compound & system & method & remark & result \\
\hline
2H-WSe$_2$ (P63/mmc) with a substitutional Cl_Se density of 6.7×10²⁰ cm⁻³ (2.08% of the Se sublattice) & bulk layered structure, periodically repeated neutral impurities, r2SCAN+rVV10 lattice of the pure host, spin-orbit coupling not included & TASK on r2SCAN+rVV10 geometries & not checked against measurements & ΔE on doping (lowest sublevel of the split CB edge, majority spin) -0.188 eV; majority-spin spectral weight of the lowest CBM sublevel 26 %; dopant-induced energy shift of the second-lowest level arising from conduction-band-edge splitting in the majority-spin channel -0.018 eV; spectral weight of the second-lowest level into which the conduction band edge splits, majority spin 69 % \\
BN in the cubic F-43m structure with 6.25% of the N atoms replaced by Ge (5.3×10²¹ cm⁻³) & ordered doping, neutral -43m-symmetry centers, lattice parameters constrained to undoped r2SCAN values, excluding spin-orbit coupling & r²SCAN & not checked against measurements; another form is close in energy, and other methods may prefer it; its carriers are neither clearly free nor bound & spin-down (minority) shift on doping of the lowest branch of the split conduction band edge -0.080 eV; spectral weight of the lowest level of the split conduction band edge (minority spin) 29 %; doping-induced shift of the second-lowest level of the split conduction band edge (minority spin) 0.222 eV; spectral weight of the second-lowest CBM-derived level (minority spin) 64 % \\
F-43m BAs with [S_As] = 1.1×10²¹ cm⁻³ (3.12% of As sites) & neutral dopants on a regular lattice, r2SCAN cell of the dopant-free crystal, SOC off & TASK on r2SCAN geometries & not checked against measurements & ΔE$_C$ on doping, lowest sublevel of the split edge -0.144 eV; spectral weight of the lowest level of the split conduction band edge 71 %; shift of the second-lowest split CBM level upon doping -0.067 eV; spectral weight of the second-lowest level of the split conduction band edge 25 % \\
AlN (space group P63mc) doped with 1.3×10²¹ cm⁻³ Tl (2.78% of the Al sublattice) & neutral dopants on a regular lattice, r2SCAN cell of the dopant-free crystal, SOC off & TASK on r2SCAN geometries & not checked against measurements; the conduction band edge is ill-defined & ΔE$_C$ on doping, lowest sublevel of the split edge -1.277 eV; spectral weight of the lowest level of the split conduction band edge 37 %; shift of the second-lowest split CBM level upon doping 0.375 eV; spectral weight of the second-lowest level of the split conduction band edge 61 % \\
P-4m2 Si$_3$Ge with 7.5×10²⁰ Ti atoms/cm³ occupying 6.25% of the Ge positions & ordered alloy, periodically repeated neutral dopants, lattice constants fixed at the undoped r2SCAN values, no SOC & LAK on r2SCAN geometries & not checked against measurements; the conduction band edge is ill-defined & ΔE$_C$ on doping, lowest sublevel of the split edge -0.202 eV; spectral weight of the lowest level of the split conduction band edge 39 %; shift of the second-lowest split CBM level upon doping 0.254 eV; spectral weight of the second-lowest level of the split conduction band edge 47 % \\
S-doped 4H-SiC (P6₃mc, 1.3×10²¹ cm⁻³, 2.78% of C sites substituted) & q = 0 dopants repeated periodically, hexagonal site bonded to 4 Si, r2SCAN lattice constants of the undoped host, Cₛ site symmetry, spin-orbit omitted & LAK on r2SCAN geometries & not checked against measurements; another form is close in energy, and other methods may prefer it; the conduction band edge is ill-defined & ΔE$_C$ on doping, lowest sublevel of the split edge -0.883 eV; spectral weight of the lowest level of the split conduction band edge 29 %; shift of the second-lowest split CBM level upon doping -0.082 eV; spectral weight of the second-lowest level of the split conduction band edge 47 %; shift of the third-lowest component of the split CBM relative to the undoped CBM 0.373 eV; spectral weight of the third-lowest split conduction-band-edge level 18 % \\
bismuth-doped β-Ga$_2$O$_3$ (C2/m) at a doping level of 6.3×10²⁰ cm⁻³ (1.67% of the gallium sites) & r2SCAN cell dimensions of the dopant-free crystal, periodic neutral dopants on 6-coordinate sites with O ligands, spin-orbit effects excluded & TASK on r2SCAN geometries & not checked against measurements & ΔE$_C$ on doping, lowest sublevel of the split edge -2.748 eV; spectral weight of the lowest level of the split conduction band edge 9 %; shift of the second-lowest split CBM level upon doping 0.139 eV; spectral weight of the second-lowest level of the split conduction band edge 90 % \\
2H-MoS$_2$ (P63/mmc) with a substitutional Ru_Mo density of 7.7×10²⁰ cm⁻³ (4.17% of the Mo sublattice) & bulk layered host, neutral dopants in periodic supercell geometry, lattice held at undoped r2SCAN+rVV10 values, site sym. mm2, w/o SOC & TASK on r2SCAN+rVV10 geometries & not checked against measurements; another form is close in energy, and other methods may prefer it & ΔE$_C$ on doping, lowest sublevel of the split edge -0.250 eV; spectral weight of the lowest level of the split conduction band edge 10 %; shift of the second-lowest split CBM level upon doping 0.017 eV; spectral weight of the second-lowest level of the split conduction band edge 65 % \\
GaAs:B (F-43m, N_B = 6.9×10²⁰ cm⁻³, 3.12% of Ga sites) & neutral dopants on a regular lattice, r2SCAN cell of the dopant-free crystal, SOC off & TASK on r2SCAN geometries & not checked against measurements & ΔE$_C$ on doping, lowest sublevel of the split edge -0.150 eV; spectral weight of the lowest level of the split conduction band edge 82 %; shift of the second-lowest split CBM level upon doping 0.250 eV; spectral weight of the second-lowest level of the split conduction band edge 16 % \\
4H-SiC (P63mc) at a substitutional Zn doping level of 7.6×10²⁰/cm³ (1.56% of Si lattice sites) & periodic supercell, dopant charge state q = 0, h site next to 4 C, undoped r2SCAN cell parameters, site point group 3m, SOC not included & LAK on r2SCAN geometries & not checked against measurements; another form is close in energy, and other methods may prefer it & spin-down (minority) shift on doping of the lowest branch of the split conduction band edge 0.056 eV; spectral weight of the lowest level of the split conduction band edge (minority spin) 89 %; doping-induced shift of the second-lowest level of the split conduction band edge (minority spin) 0.241 eV; spectral weight of the second-lowest CBM-derived level (minority spin) 8 % \\
Re-substituted InGaZnO$_4$ (R3m, 11.1% of the Zn sublattice, 1.4×10²¹ cm⁻³) & crystal with Ga and Zn on separate layers, periodic array of neutral dopants, at the pristine r2SCAN lattice, dopant site point group 1, spin-orbit coupling not included & HSE06 on r2SCAN geometries & not checked against measurements; another form is close in energy, and other methods may prefer it & ΔE on doping (lowest sublevel of the split CB edge, majority spin) -0.913 eV; majority-spin spectral weight of the lowest CBM sublevel 26 %; dopant-induced energy shift of the second-lowest level arising from conduction-band-edge splitting in the majority-spin channel 0.031 eV; spectral weight of the second-lowest level into which the conduction band edge splits, majority spin 72 % \\
Bi-substituted diamond (Fd-3m, Bi/(Bi+C) = 1.56%, Bi content 2.8×10²¹ cm⁻³) & neutral dopants on a regular lattice, r2SCAN cell of the dopant-free crystal, SOC off & TASK on r2SCAN geometries & not checked against measurements; its carriers are neither clearly free nor bound & ΔE$_C$ on doping, lowest sublevel of the split edge -0.257 eV; spectral weight of the lowest level of the split conduction band edge 40 %; shift of the second-lowest split CBM level upon doping -0.172 eV; spectral weight of the second-lowest level of the split conduction band edge 45 % \\
2H-WS$_2$ (P63/mmc) with a substitutional Os_W density of 7.7×10²⁰ cm⁻³ (4.17% of the W sublattice) & bulk layered host, neutral dopants in periodic supercell geometry, lattice held at undoped r2SCAN+rVV10 values, site sym. mm2, w/o SOC & r2SCAN on r2SCAN+rVV10 geometries & not checked against measurements & ΔE$_C$ on doping, lowest sublevel of the split edge -0.229 eV; spectral weight of the lowest level of the split conduction band edge 15 %; shift of the second-lowest split CBM level upon doping -0.159 eV; spectral weight of the second-lowest level of the split conduction band edge 12 %; shift of the third-lowest component of the split CBM relative to the undoped CBM -0.027 eV; spectral weight of the third-lowest split conduction-band-edge level 36 % \\
4H-SiC (P63mc) at a substitutional Te doping level of 7.6×10²⁰/cm³ (1.56% of C lattice sites) & q = 0 dopants repeated periodically, hexagonal site bonded to 4 Si, r2SCAN lattice constants of the undoped host, Cₛ site symmetry, spin-orbit omitted & LAK on r2SCAN geometries & not checked against measurements; another form is close in energy, and other methods may prefer it & ΔE$_C$ on doping, lowest sublevel of the split edge -1.125 eV; spectral weight of the lowest level of the split conduction band edge 12 %; shift of the second-lowest split CBM level upon doping -0.151 eV; spectral weight of the second-lowest level of the split conduction band edge 16 %; shift of the third-lowest component of the split CBM relative to the undoped CBM -0.028 eV; spectral weight of the third-lowest split conduction-band-edge level 58 % \\